First-principles data

Compound & Symmetry & System & observed & Method & Remark & Work function φ [eV] \\
\hline
tetragonal Mn$_{4}$Co$_{3}$Ni & #123 & (110)-oriented surface, 4.0 Å thick film & - & r2SCAN meta-GGA & - & 3.9 \\
MgNi2Si2 & - & (100) film, about 11 Å thick (on the ordered crystal's own axes), with Sc for the outermost Mg & - & HSE06 hybrid DFT & - & 4.6 \\
monoclinic FeIr$_{5}$ & #8 & (010)-oriented surface, 4.1 Å thick film & - & HSE12s & doubtful & 4.7 \\
tetragonal Hf$_{2}$Ge & #140 & (100)-oriented surface, 6.5 Å thick film & - & HSE06 hybrid DFT & - & 2.9 \\
β-cobalt & - & (111)-oriented surface, 4.0 Å thick film & Co (fcc, Fm-3m): work function = 5 eV & DFT-LDA & - & 5.4 \\
Mn2FePdNi2 & P4mm & (110) surface, 3.9 Å film & - & r2SCAN+rVV10 & - & 4.5 \\
cubic PtPS & #198 & (110)-oriented surface, 8.2 Å thick film & - & MS-B86bl & - & 5.1 \\
tetragonal CaRh$_{2}$Al$_{2}$ & #129 & (100)-oriented surface, 8.5 Å thick film & - & r2SCAN+rVV10 & - & 4.0 \\
tetragonal CaRhIrSn$_{2}$ & #129 & (100)-oriented surface, 6.6 Å thick film & - & DFT-LDA & - & 4.2 \\
MgPd3P & P21/m & (010) surface, 5.9 Å film & - & SOGGA & - & 4.3 \\
Y3NiIn2Ga3 & P-62m & (10-10) surface, 6.1 Å film & - & r2SCAN+rVV10 & - & 3.6 \\
trigonal NiPt & #156 & (11-20)-oriented surface, 8.0 Å thick film & - & DFT-LDA & - & 5.2 \\
monoclinic Ta$_{3}$Nb$_{2}$W$_{5}$ & #10 & (110)-oriented surface, 7.1 Å thick film & - & GGA-PBEsol & - & 4.1 \\
rhombohedral SbSe$_{2}$ & #166 & two-dimensional structure, 4L & - & DFT-LDA & doubtful: the result may have an error that comes from the set-up or the analysis & 5.5 \\
Ag2CuSn & Pmmn & (100) surface, 9.2 Å film & - & GGA-PBEsol & - & 4.6 \\
rhombohedral Sc$_{2}$SbTe & #166 & (11-20)-oriented surface, 4.1 Å thick film & - & DFT-LDA & - & 3.9 \\
hexagonal Nb$_{4}$AlC$_{2}$P & #187 & (11-20)-oriented surface, 7.9 Å thick film & - & DFT-LDA & - & 3.7 \\
cubic HfIrCoIn & #216 & (110)-oriented surface, 9.0 Å thick film & - & GGA-PBEsol & - & 4.3 \\
orthorhombic Hf$_{2}$CuSi$_{4}$ & #63 & (001)-oriented surface, 9.1 Å thick film & - & r2SCAN meta-GGA & - & 4.5 \\
tetragonal Ba$_{2}$LaRh & #129 & (101)-oriented surface, 12.0 Å thick film & - & GGA-PBEsol & - & 2.5 \\
tetragonal MoIr$_{5}$Al$_{4}$ & #123 & (101)-oriented surface, 5.7 Å thick film & - & GGA-PBEsol & - & 4.3 \\
HfTi$_{2}$Al$_{2}$ & - & slab model of the (100) surface, about 7 Å thick, orientation given in the ordered crystal's axes, with gallium in place of the outermost aluminum & - & HSE12s & - & 4.0 \\
orthorhombic NbWMo$_{4}$ & #35 & (100)-oriented surface, 7.9 Å thick film & - & HSE06 hybrid DFT & - & 3.9 \\
tetragonal TaRh$_{2}$ & #141 & (001)-oriented surface, 12.0 Å thick film & - & EV93 & - & 4.2 \\
tetragonal LaZrSi & #129 & (100)-oriented surface, 6.4 Å thick film & - & AM05 & - & 2.6 \\
tetragonal Au$_{8}$Al & #139 & (101)-oriented surface, 3.6 Å thick film & - & DFT-LDA & - & 5.4 \\
Sc2Ti2Sn2N & I4/mmm & (001) surface, 14.7 Å film & - & r2SCAN meta-GGA & - & 3.5 \\
cubic SrIrSi & #198 & (001)-oriented surface, 9.7 Å thick film & - & HSE06 hybrid DFT & - & 2.2 \\
tetragonal Ni$_{5}$Ga$_{4}$Al & #123 & (101)-oriented surface, 8.5 Å thick film & - & HSE12s & - & 4.6 \\
Mg$_{6}$MnGa$_{2}$ & - & slab model of the (10-10) surface, about 14 Å thick, orientation given in the ordered crystal's axes, with aluminum in place of the outermost gallium & - & GGA-PBEsol & - & 3.9 \\
tetragonal Pt$_{4}$Zn$_{3}$Ga & #139 & (100)-oriented surface, 4.0 Å thick film & - & HISS & - & 4.9 \\
trigonal Sc$_{3}$Sb$_{2}$S & #164 & (11-20)-oriented surface, 7.8 Å thick film & - & r2SCAN meta-GGA & - & 3.9 \\